CoAlGe in Pnma by r2SCAN meta-GGA => volume 14.2 Å³/atom